Calculations on an O atom (bonded to 1 Ga and 2 Zn; to 1 Ga and 3 Zn without the defect; 2.91 Å from the defect) at an O vacancy (charge +2; the missing O was bonded to 1 Ga and 3 Zn; nearest metals Zn at 2.1 Å, Zn at 2.3 Å, Zn at 2.5 Å, Ga at 3.1 Å and Zn at 3.3 Å) in non-crystalline Ga-Zn oxide of metal composition Ga:Zn = 1:2 with HSE06 on r2SCAN geometries (remark: such values missed their lab check; a learned potential made the glass; includes a lasting rearrangement of the glass) yield a ¹⁷O QCC (C_Q) of 4.35 MHz. With LAK on r2SCAN geometries, we obtain for an O atom (bonded to 2 In and 2 Zn; to 2 In, 1 Ga and 2 Zn without the defect; 2.84 Å from the defect) at an O vacancy holding one H (charge +1; as H on metal; the missing O was bonded to 2 In and 2 Zn; nearest metals Zn at 1.7 Å, Zn at 1.8 Å, In at 2.5 Å, In at 2.7 Å and Zn at 3.6 Å) in a-InGaZnO (In:Ga:Zn = 3:1:1) (remark: such values missed their lab check; a learned potential made the glass) a ¹⁷O QCC (C_Q) of -1.57 MHz.